Calculated properties

* Pt3SeS5 (R3): HSE06+D3(BJ) (remark: doubtful: it relaxed to a cell whose proportions differ from the given one's by over 8%) calculated E_g (direct) 1.306 eV